Calculated properties

When electrons in LiSbS2 in C2/c is calculated with r²SCAN + spin-orbit coupling (remark: The undoped crystal's own electrons and holes change the coefficient by 10 μV/K or more up to 10¹⁸ per cm³ at 600 K and up to 10¹⁹ at 900 K, and the second set's often at heavier doping and lower temperature too. Those values hang on the gap, and on giving electrons and holes the same relaxation time. r2SCAN usually makes a gap too narrow. HSE06 gives these bands a gap of 0.92 eV), the thermoelectric power at room temperature and a carrier density of 1e+18 cm⁻³ is -530 μV K⁻¹, the thermoelectric power at room temperature and a carrier density of 1e+19 cm⁻³ is -334 μV K⁻¹, the thermoelectric power at room temperature and a carrier density of 1e+20 cm⁻³ is -156 μV K⁻¹ and the thermoelectric power at room temperature and a carrier density of 1e+21 cm⁻³ is -40 μV K⁻¹.